Calculated properties

Cu$_{2}$GaAlSe$_{4}$ in I-4 | DFT (r2SCAN) | E$_{f}$: -0.66 eV per atom
Fe2CoB in I-4 | DFT (r2SCAN) | E$_{f}$: -0.14 eV per atom
SrPrNiO$_{4}$ in Cmmm | DFT (r2SCAN) | E$_{f}$: -2.62 eV per atom
Mn3TiO6 in R3 | r²SCAN+U | E$_{f}$: -2.35 eV per atom